DFT results

Compound & Symmetry & Case & Method & Remark & Electron effective mass [m_e] & experimental value \\
\hline
ordered W₀.₇₅Mo₀.₂₅O₃ & Pmmm, no. 47 & -1.6% equibiaxial strain in (010) & r²SCAN & doubtful & 0.26 & - \\
ilmenite-type lithium niobate & R-3, no. 148 & uniaxially strained by +0.75% along [1-100] & mBEEF & doubtful & 2.23 & - \\
C4H4O2 & P21 & - & LDA & - & 1.86 & - \\
ordered Pb₂CdO₂Br₀.₅Cl₁.₅ & P1, no. 1 & -0.75% equibiaxial strain in (010) & HSE06 & - & 0.46 & - \\
Mg4Mo3WN8 & Imm2 & -2% biaxial strain in the (001) plane & r²SCAN & - & 0.58 & - \\
MgCd₂F₆ & P-31m, no. 162 & - & r²SCAN & - & 0.50 & - \\
ordered Ga₀.₈₇₅Al₀.₁₂₅N & Cm, no. 8 & under an applied pressure of 6 GPa & r²SCAN & - & 0.21 & - \\
CsIO3 & R3m & -2.4% biaxial strain in the (0001) plane & PBEsol+D3(BJ) & - & 0.46 & - \\
InNbO4 & P2/c & +1.5% uniaxial strain along [010] & LDA & doubtful & 1.09 & - \\
LaInWO₆ & P312, no. 149 & - & GAM & - & 0.94 & - \\
MgTe (magnesium telluride) & F-43m, no. 216 & - & BLYP & - & 0.17 & - \\
SF₆ (sulfur hexafluoride) & Im-3m, no. 229 & under an applied pressure of 6 GPa & r²SCAN & - & 0.83 & - \\
C₆H₈Al₂O₄ & P-1, no. 2 & - & rMS-RPBEl & - & 0.86 & - \\
Pb3Cd2S2Te3 & Cm & - & PBEsol & doubtful: the gap is so narrow that the bands may be inverted & 0.17 & - \\
Au₂HPSe₄ & P1, no. 1 & - & PBEsol & - & 0.76 & - \\
double perovskite Ba₂YSbO₆ & Fm-3m, no. 225 & +6.75% shear deformation between [110] and [001] & mBJ & doubtful & 0.54 & - \\
Mg2TeCl2 & P-3m1 & - & rev-vdW-DF2 & - & 0.39 & - \\
Cs₂PbClI₃ & Immm, no. 71 & - & rSCAN & - & 0.22 & - \\
Sc₂BiSbS₆ & Cm, no. 8 & - & rVV10 & - & 0.62 & - \\
wurtzite zinc selenide & - & under uniaxial strain of -2.25% in the [1-100] direction, other dimensions fixed & GLLB-SC & - & 0.12 & unstrained ZnSe (phase not stated): electron mass 0.16 m_e (4.2 K, photoluminescence) \\
Cu₂GeSSe₂ & Cmc2₁, no. 36 & - & r²SCAN & - & 0.07 & - \\
C₁₄H₁₄Cl₂N₂OZn & P-1, no. 2 & under an applied pressure of 2 GPa & HSE06+D3(BJ) & doubtful & 5.65 & - \\
CdBe₂S₂Se & R3m, no. 160 & - & PBEsol & - & 0.23 & - \\
TiSOCl₆ & P-1, no. 2 & (001) biaxial strain, ε∥ = -3%, ε⊥ = 0 & SOGGA11 & - & 2.96 & - \\